Calculations on BaRh4Si4 (I4/m, no. 87) with r²SCAN yield a number of electrons in occupied 5p states per Ba atom of 6.0, an occupied Ba 5p band center relative to the Fermi level of -13.56 eV, a number of electrons in occupied 4d states per Rh atom of 8.4, an occupied Rh 4d band center relative to the Fermi level of -3.18 eV, a number of electrons in occupied 3p states per Si atom of 2.8 and an occupied Si 3p band center relative to the Fermi level of -3.99 eV. Calculations on Sc2Ni3Al9 (C2/c, no. 15) with r²SCAN yield a number of electrons in occupied 3d states per Sc atom of 2.1, an occupied Sc 3d band center relative to the Fermi level of -2.39 eV, a number of electrons in occupied 3d states per Ni atom of 8.9, an occupied Ni 3d band center relative to the Fermi level of -3.08 eV, a number of electrons in occupied 3p states per Al atom of 2.3 and an occupied Al 3p band center relative to the Fermi level of -4.34 eV. Calculations on MnTiS4 (P2/m, no. 10) with r2SCAN+rVV10 yield a number of electrons in occupied 3d states per Mn atom of 5.3, a VBM-referenced center of mass of the occupied Mn 3d partial DOS of -3.78 eV, a number of electrons in occupied 3d states per Ti atom of 2.6, a number of electrons in occupied 3p states per S atom of 4.5 and a VBM-referenced center of mass of the occupied S 3p partial DOS of -3.23 eV. With r²SCAN, we obtain for MnSi4P4 (P1, no. 1) a number of electrons in occupied 3d states per Mn atom of 6.0, an occupied Mn 3d band center relative to the Fermi level of -1.99 eV, a number of electrons in occupied 3p states per Si atom of 2.6, a number of electrons in occupied 3p states per P atom of 3.6 and an occupied P 3p band center relative to the Fermi level of -4.57 eV.